DFT results

Within r2SCAN+rVV10, the reaction Si-N + H2O → Si-OH + H-N of one molecule with one Si-N bond in Si-rich hydrogenated amorphous silicon nitride (a-SiN:H, 13 at.% H, Si52N56H16 supercell) (at one 1.75 Å bond picked for a low transition state, with the attacked Si bonded to 3 N and 1 Si, and the leaving N to 1 H and 2 Si at angles of 109° and 123° to the bond, at the transition state) (remark: the glass is a bond-switching model; the attacked bond doesn't fully break) is found to have a Bader atomic charge Q of the attacked silicon centre of 2.69 e, a net Bader charge on the departing N of -1.86 e, a net Bader charge on the reacting molecule's O of -1.35 e and a net Bader charge on the transferring H of 0.59 e.

Within r2SCAN+rVV10, the reaction Si-CH3 + H2 → Si-H + CH4 of one molecule with one Si-CH3 bond in OSG (SiCOH) with one methyl group per three Si atoms (modeled as Si30C10O55H30) (at one 1.83 Å bond picked for a low product, with the attacked Si bonded to 3 O and 1 C, and the leaving C to 3 H and 1 Si at angles of 110°, 111° and 112° to the bond, with the molecule beside it, before it reacts) (remark: the glass is a bond-switching model) is found to have a Bader atomic charge Q of the attacked silicon centre of 3.15 e, a net Bader charge on the departing C of -0.80 e, a q_Bader(attacking H of the molecule) of 0.01 e and a net Bader charge on the transferring H of -0.01 e.

Within r2SCAN+rVV10, the reaction Si-O + HCl → Si-Cl + H-O of one molecule with one Si-O bond in hydrogen-free silicon oxycarbide glass with 9 atomic percent carbon (simulated as Si42C10O64) (at one 1.66 Å bond picked as typical, with the attacked Si bonded to 3 O and 1 C, and the leaving O to 2 Si at an angle of 129° to the bond, at the transition state) (remark: the glass is a bond-switching model) is found to have a Bader atomic charge Q of the attacked silicon centre of 3.04 e, a net Bader charge on the departing O of -1.53 e, a net Bader charge on the reacting molecule's Cl of -0.67 e and a net Bader charge on the transferring H of 0.63 e.

The reaction Si-O + H2O → Si-OH + H-O of one molecule with one Si-O bond in SiO2 (amorphous, ordinary density, from bond switching) (at one 1.61 Å bond picked as typical, with the attacked Si bonded to 4 O, and the leaving O to 2 Si at an angle of 166° to the bond, at the transition state) was studied in r2SCAN+rVV10 (remark: the glass is a bond-switching model; the highest of 2 saddles; the attacked bond doesn't fully break; a higher saddle may lie on the way), where its Bader atomic charge Q of the attacked silicon centre equals 3.24 e, its net Bader charge on the departing O equals -1.50 e, its net Bader charge on the reacting molecule's O equals -1.41 e and its net Bader charge on the transferring H equals 0.68 e.